At the DFT (r2SCAN) level, Sr$_6$SnSiO$_2$ in P4/mmm (1 + 1 superlattice) shows a cell volume per atom of 26.4 Å³/atom.

At the DFT-PBEsol level, B$_2$AsP in P$\bar{4}$m2 (2 + 2 superlattice) shows a hole effective mass (harmonic mean over directions) of 0.254 m_e and a median energy of optical transitions of 5.716 eV.

According to DFT-PBEsol, SrAuSn2 in Cmcm has a cell volume per atom of 27.0 Å³/atom.

At the MVS level, Ti2Nb2C3 in C2/m shows a DOS within ~0.4 eV of E$_F$ of 0.382 states/eV per atom.

According to r²SCAN+SOC, MgHfNbC in P2/m (1 + 1 superlattice) has a cell volume per atom of 16.9 Å³/atom.

At the MACE-MPA-0 (machine-learned potential) level, Zr$_6$CN$_2$ in P$\bar{3}$1m shows a K$_0$ of 132 GPa.

At the DFT-PBEsol level, Mg4NiPdAl2 in P-3m1 (2 + 2 superlattice) shows a cell volume per atom of 17.2 Å³/atom.

At the WC level, Lu$_6$InPbC$_2$ in P4/mmm (1 + 1 superlattice) shows a DOS within ~0.4 eV of E$_F$ of 0.291 states/eV per atom.

At the DFT-PBEsol level, Sr$_2$MgZnN in P4/mmm shows a cell volume per atom of 23.3 Å³/atom.

At the hybrid DFT (HSE06) level, CoInSn in P4/nbm (2 + 2 superlattice) shows a heat of formation of 0.17 eV atom⁻¹.

According to r²SCAN+SOC, HfTiInGa in P4mm has a DOS within ~0.4 eV of E$_F$ of 0.657 states/eV per atom.

According to MACE-MPA-0 (machine-learned potential), HfZrAl$_3$ in Cc (2 + 2 superlattice) has a G$_H$ of 66.37 GPa, a Young's modulus (Voigt–Reuss–Hill average) of 168.2 GPa, a maximum zone-centre vibrational frequency of the computational cell of 372.3 cm^-1, a Poisson's ratio (Hill) of 0.267, a longitudinal acoustic velocity (polycrystalline average) of 5.730 km/s and a shear sound speed (polycrystalline) of 3.232 km/s.

At the AM05 level, K$_6$OS$_2$ in P$\bar{3}$m1 shows a cell volume per atom of 27.0 Å³/atom.

According to DFT-PBEsol, TaVIr$_2$ in P4/mmm (1 + 1 superlattice) has a heat of formation of -0.54 eV atom⁻¹.

According to HISS, IrRhGe$_2$ in P2$_1$/c (2 + 2 superlattice) has a computed bandgap of 0.00 eV.

At the MS2 level, Rh2PtAl4 in R-3m (remark: doubtful: it includes the strain energy of another functional's geometry) shows a heat of formation of -0.92 eV atom⁻¹.

At the DFT (r2SCAN) level, MgRu$_2$CoC in P4/mmm shows a cell volume per atom of 12.2 Å³/atom.

At the PET-OMat-S (machine-learned potential) level, Ta$_2$WTi in P4/mmm shows a G$_H$ of 39.61 GPa, a Young's modulus (Voigt–Reuss–Hill average) of 110.3 GPa, a C$_{11}$ of 251.9 GPa, a C$_{12}$ of 143.9 GPa, a C$_{13}$ of 134.4 GPa and a C$_{33}$ of 216.7 GPa.

According to DFT-PBEsol, CsRbCu$_2$SSe in Amm2 (1 + 1 superlattice) has a cell volume per atom of 32.5 Å³/atom.

At the DFT-PBEsol level, MnRu$_2$Sb in P4/mmm shows a cell length a of 4.297 Å, a c-axis lattice parameter of 3.187 Å, a theoretical density of 10.69 g/cc, an average nearest-neighbor distance of 2.675 Å and an average bond length from Mn to its 8 closest atoms of 2.675 Å.

According to DFT (r2SCAN), Ti$_3$Nb$_3$Si$_2$ in Pmm2 (1 + 1 superlattice) has a reflectivity at 589 nm of 56.23 %, a refractive index n (λ = 589 nm) of 3.575, an imaginary part of the refractive index at 589 nm of 3.427, a refractive index n (λ = 193 nm) of 1.635 and an imaginary part of the refractive index at 193 nm of 2.250.

At the evGW@r²SCAN level, Mg$_3$ZnSe$_2$S$_2$ in Pm (2 + 2 superlattice) shows a median energy of optical transitions of 8.611 eV.

At the mBJ+SOC level, K$_2$Na$_2$PoTe in P4mm (1 + 1 superlattice) (remark: doubtful) shows a hole effective mass (harmonic mean over directions) of 0.843 m_e.

According to DFT (r2SCAN), Mn$_2$FeIr$_2$CoGa$_2$ in P$\bar{4}$m2 (remark: doubtful: the cell's symmetry or starting geometry may have kept it from a lower structure) has a heat of formation of -0.33 eV atom⁻¹.